Task: estimate the LC-ωPBE-D3(BJ)/SMD//B3LYP-D4 result for the aqueous-phase reaction of HF2⁻ with SiH2(OH)-Si(OH)3 (Si cluster model) that breaks the Si-Si bond (associative attack at 1 molar etchant, with 3 more water molecules included explicitly) (remark: this method missed its lab check).
Answer: Gibbs free energy of association of the separated reactants into the reactant complex at 25 °C 6.8 kJ mol⁻¹, G(TS1) − G(separated reactants) for Si–F bond formation with H transfer at 25 °C 60.0 kJ mol⁻¹, free-energy difference at 25 °C (first intermediate, an adduct, minus separated reactants) 9.5 kJ mol⁻¹, relative free energy of TS2 at 25 °C (Si-F bond formation, separated reactants taken as zero) 84.7 kJ mol⁻¹, G_rel of intermediate 2 (adduct, 25 °C, reference: reactants at infinite separation) 56.9 kJ mol⁻¹ and Gibbs energy of the third transition state relative to the separated reactants (Si-Si breaks, 25 °C) 109.4 kJ/mol

Q: What does r2SCAN on HSE06 geometries give for Ti on Hf's site in monoclinic HfO2 (P21/c) (charge -1, spin 1/2, about C1 symmetry, nucleus: O with 1 Ti at 2.03 Å and 2 Hf at 2.03 to 2.09 Å, 2.03 Å from the atom with the most spin)?
A: The ¹⁷O nuclear quadrupole coupling e²Qq/h is -1.02 MHz and the spin density integrated over the atom's Voronoi cell is 0.013 electrons.

Task: estimate the r2SCAN result for an In atom (bonded to 5 O; 3.44 Å from the defect) at an O vacancy (charge 0; the missing O was bonded to 3 In and 1 Zn; nearest metals In at 1.5 Å, In at 2.0 Å, Zn at 2.8 Å, In at 2.8 Å and In at 3.3 Å) in amorphous InGaZnO4 with a low mass density of 5.24 g cm⁻³ (remark: not checked against measurements; a learned potential made the glass; with the core hole its sign may differ).
Answer: initial-state In 1s core-level binding energy shift relative to the In average in the defect-free film -0.04 eV and initial-state chemical shift of the In 1s XPS binding energy from the same atom's defect-free value -0.02 eV

Q: What does ωB97M-V//ωB97X-D3(BJ) give for gaseous RhCp(thf) (name: (cyclopentadienyl)(tetrahydrofuran)rhodium)?
A: The Rh 4d character of the vertically ionized orbital is 48 %, the C 2p character of the vertically ionized orbital is 39 %, the Rh 5s character of the vertically ionized orbital is 8 % and the r.m.s. radius of the orbital that loses an electron on vertical ionisation is 1.8 angstrom.

Task: estimate the transition-state theory on rev-vdW-DF2//r2SCAN+rVV10 result for the reaction RuO4 → RuO3* + O* at a full inhibitor layer of butanal (bound by butanal → C4H7O* + ½ H2; 3.8 per nm²) on bare Ru(0001) (1.57 nm² cell, gas at 10 Pa) (remark: not checked against measurements; from a constrained structure, not a true saddle; the inhibitors move aside, over an unknown barrier; the rate leaves out the wait in a deeper state, so may be far too fast; the top may be a constrained point on the way into the layer; with estimated vibrations).
Answer: log10 kr (reverse reaction, kr in s⁻¹) at 250 °C -14.5 and log10 of the reaction probability per surface collision at 250 °C -2.4

Q: What does ωB97M-V without VV10//ωB97X-D3(BJ) give for gaseous RhBr3 (name: rhodium tribromide) (remark: a ground state's spin is unsure)?
A: The dipole moment μ is 2.05 D.

Task: estimate the one-shot HSE06 on r2SCAN+rVV10 orbitals and geometries result for a Pca2_1 ZrO2 (111) slab in vacuum (5 cation layers) (bulk P along [001], 1 surface oxygen per face per 46 Å² cell replaced, each by 2 chlorine atoms) (remark: this method missed its lab check; it may have no barrier to the lower form; only metastable; the k-mesh can miss a band edge).
Answer: ionization energy from the bulk VBM at the positive polar surface 8.02 eV and IP (bulk VBM, P⁻ surface) 9.62 eV

Q: What does HISS give for interstitial O in bixbyite In2O3 (Ia-3) (net spin 1 μB at charge -1 and 0 μB at charge -2) (remark: one charge is never the lowest (negative U))?
A: The ΔQ (-1/-2) is 3.74 amu^½ Å and the maximum atomic displacement between charge states -1 and -2 is 0.25 angstrom.